1. amorphous gallium zinc oxide with an atomic Ga:Zn ratio of 5:1, Ga atom (neighbours O at 1.82, 1.85, 1.93 and 2.12 Å; nearest metal Ga at 2.78 Å; 1.74 Å from the defect) with the most spin in its sphere at an O vacancy (charge +1; the missing O was bonded to 2 Ga and 1 Zn; nearest metals Ga at 1.6 Å, Ga at 1.7 Å, Zn at 2.2 Å, Ga at 2.9 Å and Ga at 3.2 Å): r²SCAN (remark: a learned potential made the glass; this form is never the stable one in HSE06) l = 0 component of the spin population in the atom's PAW augmentation sphere 0.063 electrons, α minus β p-electron population in the atom's PAW sphere 0.054 electrons, nd↑ − nd↓ in the atom's PAW sphere 0.011 electrons
2. adsorbed cyclo-CH2CHCHCHCHCH on the (111) surface of molybdenum: rev-vdW-DF2 (remark: this method missed its lab check) reaction energy of formation from gaseous CH4 and gaseous H2 4.45 eV
3. the gas-phase dissociative electron attachment e⁻ + TaO2(OH) → TaO(OH)⁻ + O: CCSD(T)//ωB97X-D3(BJ) (remark: not checked against measurements) thermochemical threshold Eth(0 K) 5.39 eV
4. NH3_ads → NH2_ads + H_ads on aluminum-terminated Al3Ta(110): harmonic transition-state theory on r2SCAN+rVV10//rev-vdW-DF2 (remark: the same calculation in rev-vdW-DF2 missed its lab check on barriers; a lower minimum than the products' lies just after the saddle) log10(k_rev/s⁻¹) at 300 °C, per site at unit coverages 0.8
5. amorphous Si3N4, surface groups: 4.3 NH2/nm² + 4.3 NH/nm², (cyclopentadienyl)tris(dimethylamido)hafnium adsorbed on a full inhibitor layer of acetylacetone (enol) (bound by Hacac + NH2* → C5H7O2* + NH3; 3.4 per nm²), supercell area 1.16 nm², p_gas = 10 Pa: transition-state theory on r2SCAN+rVV10 (remark: not checked against measurements; one patch of a glass that a learned potential made; the slab has a lower form; with estimated vibrations) log10 of the equilibrium fractional coverage by the intact molecule at 250 °C, ignoring reactions -10.7
6. aqueous cleavage of the Si-N bond of Si(NH2)3-NHSiH3 (a cluster model of silicon nitride) by H2O2 (keeping its O-O bond), 3 added explicit waters, c(etchant) = 1 mol/L, along the associative path: ωB97M-V/C-PCM//B3LYP-D4 (remark: this method missed its lab check) ΔG of the reactant complex vs. separated reactants (25 °C) 22.3 kJ mol⁻¹, Gibbs energy of activation Δ‡G for TS1 measured from the isolated reactants (formation of the Si-O bond, 25 °C) 62.3 kJ mol⁻¹, G_rel of the 1st intermediate (adduct, T = 25 °C, referenced to separated reactants) 3.6 kJ mol⁻¹, ΔG‡(TS2, H transfer) measured from the separated reactants at 25 °C 48.8 kJ mol⁻¹, relative free energy at 25 °C of the adduct formed as the second intermediate, with the sum of the isolated reactants set to zero 40.8 kJ mol⁻¹, Gibbs free energy of TS3 (Si-N bond cleavage) relative to the separated reactants at 25 °C 46.1 kJ mol⁻¹
7. the reaction WOI* → WI* + O* on Si-terminated tetragonal WSi2(112): harmonic transition-state theory on rev-vdW-DF2 (remark: this method missed its lab check on barriers; the surface itself rearranges; the saddle has no imaginary mode on a rigid slab; the barrier may be too low, as DFT didn't follow the whole path) log10(k_rev/s⁻¹) at 300 °C, per site at unit coverages 3.3
8. ferroelectric Pca2_1 Hf0.5Zr0.5O2(001) film sandwiched between Ti-terminated TiN(111) electrodes under short-circuit conditions, 8 cation planes thick, ordered alloy, rock-salt TiN strained to fit the film, abrupt single-domain model, polarization counted from cubic fluorite, with 1/6 O removed for each outermost cation at its top interface, polarized away from the top interface, at the interface that the polarization points toward: r2SCAN+rVV10 (remark: not checked against measurements; the film became distorted at an interface; the film reconstructed here) distance between the film's outermost cation plane and the first electrode plane 2.63 Å, buckling of the first electrode layer 0.19 Å, Bader charge per unit area of the electrode half nearer the interface 5.86 e/nm², average Bader charge of the film's outermost O atoms -1.41 e, z(outermost O) − z(outermost cations) in the film (z pointing outward) 1.54 Å
9. a-InGaZnO (In:Ga:Zn = 3:1:1), O atom (neighbours In at 2.07 Å (which has 4 O), In at 2.13 Å (4 O), In at 2.40 Å (6 O); 2.1 Å from the defect) at an O vacancy (charge +1; the missing O was bonded to 4 In; nearest metals In at 1.9 Å, In at 2.1 Å, In at 2.3 Å, In at 2.8 Å and Zn at 3.8 Å): HSE06 on r2SCAN geometries (remark: a learned potential made the glass; the structure isn't a minimum in HSE06; this form is never the stable one in HSE06) l = 0 component of the spin population in the atom's PAW augmentation sphere 0.007 electrons, α minus β p-electron population in the atom's PAW sphere 0.071 electrons
10. h-BN (P63/mmc), C on B's site, at the measured lattice, charge 0, spin 1/2, about C3v symmetry: r2SCAN on HSE06 geometries sum of B atomic spin populations 0.30 electrons, sum of C atomic spin populations 0.57 electrons, sum of N atomic spin populations 0.13 electrons
11. nickel disilicide, {100}-microfaceted close-packed step (A step) on the (111) surface, fluorite-type, stepped (112) surface, no reconstruction, full Si-Ni-Si terrace termination, terrace width = 8.8 Å, step height = 1 layer, minimum-energy edge (PBEsol, mid-range μ), CN_min = 5 (Si), stoichiometric, values for Si with CN = 5 (r_cut = 2.80 Å): GGA-PBEsol atomic shift from the bulk-truncated position perpendicular to the vicinal plane (positive toward the vacuum) -0.08 Å, mean bond-length relaxation (d − d_bulk)/d_bulk -2.6 %
12. monoclinic hafnium(IV) oxide (P2_1/c), carbon dopant on a hafnium site, neutral, off-site C, vacancy–interstitial-like, defect concentration 1×10²⁰ cm⁻³, 300 K, RTA: PBEsol (partly with r2SCAN force constants) + T-matrix and Boltzmann transport (remark: the same calculation in r2SCAN missed its lab check; the host's anharmonic force constants fit less well than usual) frequency below which phonons contribute 50% of κL 2.0 THz, MFP below which phonons contribute 50% of the lattice thermal conductivity 34 nm